compound; space group; method; lowest zone-center optical phonon frequency (negative if imaginary) [cm^-1]
TiCu3; Pm-3m, no. 221; MACE-MPA-0 (machine-learned potential); 125.0
TaMn4Mo5; P4/mmm, no. 123; PET-OMat-S (machine-learned potential); 53.72
SbCuTe2; P21/m, no. 11; PET-OMat-S (machine-learned potential); 33.76
Hf2Rh3; I4/mmm, no. 139; PET-MAD-S 1.6 (machine-learned potential); 66.12
CaNi2Al; P4/mmm, no. 123; hybrid DFT (HSE06); 128.7
Pt3Au8; C2/m, no. 12; EAM (force field); 35.41
TiNi6Sb; P4/mmm, no. 123; DFT-PBEsol; 124.4
WHf3O8; Immm; PET-OMat-S (machine-learned potential); -320.5